{"compound": "HfO2 in the tetragonal P42/nmc structure with Mg replacing 3.12% of the cations, charge-balanced by vacancies on 1.56% of the O sites", "system": "clamped to the polar phase's (001) plane at 0% biaxial strain, in its own lowest orientation, one quasi-random Hf31MgO63 cell", "method": "LDA", "remark": "not checked against measurements; the tetragonal cell is distorted, and is tetragonal only on average", "average high-frequency dielectric constant ε∞": 5.08}
{"compound": "Al in place of Hf at the 180° domain wall on (110) in polar orthorhombic (Pca21) Hf0.5Zr0.5O2", "system": "with the tetragonal pattern reversed and the polar layers in register, cations ordered in planes that alternate along c, charge -1, defect at (0, 0, 0) of the non-polar parent's cell, one defect per 74 Å² of wall", "method": "r2SCAN+rVV10", "remark": "not checked against measurements; uncorrected for its images' field, which can attract the wall", "Eb to the domain wall (positive if attractive) [eV]": 0.085, "abs(E_domain 1 − E_domain 2) of the defect [eV]": 0.000}
{"compound": "near-interface Si dangling bond (back bonds: 2 Si, 1 O) in Al2O3 on Si(001)", "system": "0.6 Å into the Si from interface 1, the upper (001) face of Si against Al2O3, total charge +1, reaction: Si-H + H in a bond of the channel → bare Si + H2", "method": "r²SCAN", "remark": "one path at one site in one model; an end point may not be fully relaxed; the path dips below its end; the same calculation in HSE06 missed its lab check", "FS energy vs. bare neutral DB, H2(g) and a hole at the Si VB edge [eV]": -0.10}
{"compound": "polar orthorhombic (Pca21) Hf0.5Zr0.5O2 with La on 6.25% of the cation sites and Ta on 6.25% of the cation sites", "system": "(001) film at 0% biaxial strain, one quasi-random Hf14Zr14La2Ta2O64 cell", "method": "r2SCAN+rVV10", "average effective coordination number of La": 6.8, "mean bond distance of La to its bonded neighbours [angstrom]": 2.372, "average effective coordination number of Hf": 6.7, "mean bond distance of Hf to its bonded neighbours [angstrom]": 2.134, "average effective coordination number of Zr": 6.7, "mean bond distance of Zr to its bonded neighbours [angstrom]": 2.148}
{"compound": "θ-Al2O3", "system": "interstitial Cl (Cl_i), in the lowest form on its migration path", "method": "PBEsol", "remark": "not checked against measurements", "V_rel (q = -1, EF = VBM) [Å³]": 16.1, "relaxation volume ΔV_rel of the -1 charge state, Fermi energy at the conduction band edge [Å³]": 8.9}
{"compound": "CHOH* → CH* + OH* over the Si-terminated (011) facet of PtSi (b < a < c)", "method": "harmonic transition-state theory on optB88-vdW//rev-vdW-DF2", "remark": "the same calculation in rev-vdW-DF2 missed its lab check on barriers", "lg(k_fwd/s⁻¹) at 200 °C": 4.6, "lg(k_fwd/s⁻¹) at 300 °C": 5.9, "lg(k_fwd/s⁻¹) at 400 °C": 6.9}
{"compound": "amorphous In-Ga-Zn oxide (In:Ga:Zn = 1:4:1)", "system": "O atom (bonded to 1 In and 2 Ga; 3.02 Å from the defect) at an O vacancy holding one H (charge +1; as H on metal; the missing O was bonded to 1 In and 2 Ga; nearest metals Zn at 2.0 Å, In at 2.3 Å, Ga at 2.7 Å, Ga at 3.1 Å and Ga at 3.4 Å)", "method": "r²SCAN", "remark": "such values missed their lab check; a learned potential made the glass; includes a lasting rearrangement of the glass", "¹⁷O quadrupolar coupling constant C_Q [MHz]": 6.25, "asymmetry parameter of the nuclear quadrupole interaction": 0.41}
{"compound": "amorphous Ga-Zn oxide (Ga:Zn = 5:1)", "system": "O atom (bonded to 3 Ga; 3.80 Å from the defect) at interstitial H (charge -1; as H on metal; nearest metals Ga at 1.7 Å, Ga at 2.0 Å, Ga at 2.2 Å, Ga at 2.7 Å and Ga at 2.9 Å)", "method": "r²SCAN", "remark": "not checked against measurements; a learned potential made the glass; usually not the lowest form at this charge; without the cell's charged background, about 0.2 eV higher per unit of positive charge; with the core hole its sign may differ", "initial-state oxygen 1s core-electron binding energy minus its mean value in the film without defects [eV]": -0.30, "change in the atom's initial-state O 1s binding energy on introducing the defect [eV]": -0.29}
{"compound": "oxygen interstitial defect in a-In-Zn-O, In/Zn = 1/1", "system": "at a site where it rests at charge 0 as a peroxide ion, with O bonded to Zn at 2.04 Å, In at 2.19 Å, In at 2.21 Å, and O bonded to Zn at 2.16 Å, In at 2.23 Å, Fermi level at the conduction band minimum, against ½O2", "method": "DD-PBE0", "remark": "a learned potential made the glass; not checked against measurements, and a related check on crystals missed; one site in one model", "E_f (q = 0) [eV]": 0.87, "E_f (q = -2) [eV]": -0.90}
{"compound": "baddeleyite-type HfO2", "system": "C–In complex (C_O–In_Hf), charge +3, at a 3-fold site of O, C1 symmetry, local vibrational mode: the 3rd highest of 3", "method": "RPBE at r2SCAN's lattice", "remark": "its lab check passed, but had no case like this; the structure may be metastable in r2SCAN", "harmonic wavenumber [1/cm]": 863}
{"compound": "alpha-Si3N4", "system": "Fe substitutional on Si (Fe_Si), on the 6c site with 4 N neighbours at a mean 1.74 Å, with the pure elements as reservoirs", "method": "r2SCAN with HSE06 band edges", "remark": "not checked against measurements", "midgap formation energy [eV]": 3.42, "favoured charge state with the Fermi energy at the middle of the band gap [e]": -1}
{"compound": "gaseous ReMe⁺", "system": "sextet, cation of: methylrhenium", "method": "PBE0-D3(BJ)//ωB97X-D3(BJ)", "spin-state splitting E_doublet − E_sextet (electronic energies) [eV]": 0.68}